Simulation summary

Q: What does PBE give for orthorhombic K2MnPI in Ima2 (remark: not the ground state)?
A: The calculated largest eigenvalue gap in the neighborhood of the Fermi level is 0.346 eV and the calculated energy gap between occupied and unoccupied states is 0.346 eV.